{"compound": "body-centered cubic Nb(100) deposited on cubic LaRh2(100), fit 4", "method": "r2SCAN+rVV10", "work of interfacial separation [J/m^2]": 4.25, "shortest distance across the interface [Å]": 2.46, "ΔΦ (Nb relative to LaRh2) [eV]": -0.339}
{"compound": "cubic Mg2Sn(111) deposited on rhombohedral Bi2GeTe4(0001)", "method": "r2SCAN+rVV10", "work of interfacial separation [J/m^2]": 0.440, "shortest distance across the interface [Å]": 2.89, "interface dipole barrier [eV]": -0.662}